Simulation summary

tantalum gallium boride Ta3Ga2B4 [Immm, #71], (001)-oriented surface by r²SCAN (remark: on (001), next to Ga) => barrier to splitting adsorbed H2O in r2SCAN 0.42 eV, transition-state energy for splitting H2O in r2SCAN -0.09 eV, energy of H2O's fragments side by side in r2SCAN -1.24 eV
Ta2WAu [P42/mmc], (211) surface by r²SCAN (remark: on (211), O next to Ta, H to Au and Ta) => barrier to splitting adsorbed H2O in r2SCAN 0.32 eV, energy of H2O's fragments side by side in r2SCAN -2.19 eV, transition-state energy for splitting H2O in r2SCAN -0.93 eV
intermetallic Ta5Zn(001) surface [P4/mmm, #123] by r²SCAN (remark: on the Ta side of (001), next to Ta) => barrier to splitting adsorbed H2O in r2SCAN 0.27 eV, energy of H2O's fragments side by side in r2SCAN -2.40 eV, transition-state energy for splitting H2O in r2SCAN -0.55 eV
Ti2GeSi3(130) surface [C2, #5] by r²SCAN (remark: on the TiGeSi side of (130), O next to Ti, H to Si and Ti) => barrier to splitting adsorbed H2O in r2SCAN 0.51 eV, transition-state energy for splitting H2O in r2SCAN -0.61 eV
titanium tin nitride Ti13Sn8N7 [R3m, #160], (0001)-oriented surface by r²SCAN (remark: on the first side of (0001), next to Sn) => barrier to splitting adsorbed H2O in r2SCAN 1.36 eV, barrier to splitting gaseous H2O in r2SCAN 1.26 eV, energy of H2O's fragments side by side in r2SCAN 0.71 eV, transition-state energy for splitting H2O in r2SCAN 1.26 eV
MgZr3N4 [I4/mmm], (100) surface by r²SCAN (remark: on (100), O next to Zr, H to N and Zr) => barrier to splitting adsorbed H2O in r2SCAN 0.12 eV, transition-state energy for splitting H2O in r2SCAN -0.53 eV
Sn9As6OS2(132) surface [Cm, #8] by r²SCAN (remark: on the Sn5As2S2 side of (132), O next to Sn, H to O) => barrier to splitting adsorbed H2O in r2SCAN 0.17 eV, transition-state energy for splitting H2O in r2SCAN -0.24 eV, energy of H2O's fragments side by side in r2SCAN -0.50 eV
MgCuGaSn3As6 [P-42m], (001) surface by r²SCAN (remark: on the CuGa side of (001), O next to Ga, H to As) => barrier to splitting adsorbed H2O in r2SCAN 1.00 eV, barrier to splitting gaseous H2O in r2SCAN 0.53 eV, energy of H2O's fragments side by side in r2SCAN 0.09 eV, transition-state energy for splitting H2O in r2SCAN 0.53 eV
intermetallic Pt4Cu2ZnAl(112) surface [P4/mmm, #123] by r²SCAN (remark: on (112), O next to Al, H to Pt) => barrier to splitting adsorbed H2O in r2SCAN 0.42 eV, transition-state energy for splitting H2O in r2SCAN -0.26 eV
TaNb2AuC2S(0001) surface [R3m, #160] by r²SCAN (remark: on the Au side of (0001), next to Au) => barrier to splitting adsorbed H2O in r2SCAN 1.63 eV, barrier to splitting gaseous H2O in r2SCAN 1.36 eV, energy of H2O's fragments side by side in r2SCAN 0.85 eV, transition-state energy for splitting H2O in r2SCAN 1.36 eV
Ti16Ge5N12(0001) surface [P-6m2, #187] by r²SCAN (remark: on (0001), next to Ge) => barrier to splitting adsorbed H2O in r2SCAN 0.41 eV, barrier to splitting gaseous H2O in r2SCAN 0.30 eV, energy of H2O's fragments side by side in r2SCAN -0.57 eV, transition-state energy for splitting H2O in r2SCAN 0.3 eV
tantalum niobium gold carbide Ta7Nb2Au4C6 [P2/m, #10], (001)-oriented surface by r²SCAN (remark: on (001), next to Au) => barrier to splitting adsorbed H2O in r2SCAN 1.62 eV, barrier to splitting gaseous H2O in r2SCAN 1.37 eV, energy of H2O's fragments side by side in r2SCAN 0.91 eV, transition-state energy for splitting H2O in r2SCAN 1.37 eV
intermetallic Ir6ZnGa5(100) surface [Immm, #71] by r²SCAN (remark: on (100), nearest to Ir and Zn) => barrier to splitting adsorbed H2O in r2SCAN 0.81 eV, barrier to splitting gaseous H2O in r2SCAN 0.43 eV, transition-state energy for splitting H2O in r2SCAN 0.43 eV
Th3As5S(30-2) surface [P2_1/c, #14] by r²SCAN (remark: on (30−2), O next to Th, H to As and Th) => barrier to splitting adsorbed H2O in r2SCAN 0.20 eV, transition-state energy for splitting H2O in r2SCAN -0.81 eV
Mo15S19 [P63/m], (10-10) surface by r²SCAN (remark: on (10−10), O next to Mo, H to S) => barrier to splitting adsorbed H2O in r2SCAN 1.13 eV, barrier to splitting gaseous H2O in r2SCAN 0.16 eV, energy of H2O's fragments side by side in r2SCAN 0.13 eV, transition-state energy for splitting H2O in r2SCAN 0.16 eV
rubidium magnesium aluminum germanide Rb2MgAlGe2 [Pmma, #51], (100)-oriented surface by r²SCAN (remark: on (100), O next to Mg and Rb, H to Ge, Mg and Rb) => barrier to splitting adsorbed H2O in r2SCAN 0.24 eV, transition-state energy for splitting H2O in r2SCAN -0.57 eV
copper gallium selenide Cu3Ga4Se8 [P-4, #81], (102)-oriented surface by r²SCAN (remark: on the CuGa2Se4 side of (102), O next to Ga, H to Se) => barrier to splitting adsorbed H2O in r2SCAN 0.91 eV, transition-state energy for splitting H2O in r2SCAN -0.1 eV, energy of H2O's fragments side by side in r2SCAN -0.22 eV
intermetallic Cu6Sn5(112) surface [C2/c, #15] by r²SCAN (remark: on (112), O next to Sn, H to Cu) => barrier to splitting adsorbed H2O in r2SCAN 1.03 eV, barrier to splitting gaseous H2O in r2SCAN 0.69 eV, transition-state energy for splitting H2O in r2SCAN 0.69 eV
AlZr3N2 [P63/mmc], (10-10) surface by r²SCAN (remark: on (10−10), next to Zr) => barrier to splitting adsorbed H2O in r2SCAN 0.30 eV, transition-state energy for splitting H2O in r2SCAN -0.54 eV
intermetallic WRu7(0001) surface [P-6m2, #187] by r²SCAN (remark: on the WRu3 side of (0001), O next to W, H to Ru and W) => barrier to splitting adsorbed H2O in r2SCAN 0.52 eV, transition-state energy for splitting H2O in r2SCAN -0.13 eV
intermetallic Co2Ni2Pt5(301) surface [P4/mmm, #123] by r²SCAN (remark: on (301), O next to Ni, H to Pt) => barrier to splitting adsorbed H2O in r2SCAN 0.84 eV, barrier to splitting gaseous H2O in r2SCAN 0.24 eV, transition-state energy for splitting H2O in r2SCAN 0.24 eV
CoRu3 [P63/mmc], (0001) surface by r²SCAN (remark: on (0001), next to Ru) => barrier to splitting adsorbed H2O in r2SCAN 0.77 eV, barrier to splitting gaseous H2O in r2SCAN 0.29 eV, energy of H2O's fragments side by side in r2SCAN -1.17 eV, transition-state energy for splitting H2O in r2SCAN 0.29 eV
α-Sr2VO4(001) surface by r²SCAN (remark: on (001), O next to Sr, H to O and Sr) => barrier to splitting adsorbed H2O in r2SCAN 0.05 eV, transition-state energy for splitting H2O in r2SCAN -0.78 eV
intermetallic Ru3Pt2(001) surface [P4/nmm, #129] by r²SCAN (remark: on (001), next to Pt) => barrier to splitting adsorbed H2O in r2SCAN 1.14 eV, barrier to splitting gaseous H2O in r2SCAN 0.83 eV, energy of H2O's fragments side by side in r2SCAN -0.05 eV, transition-state energy for splitting H2O in r2SCAN 0.83 eV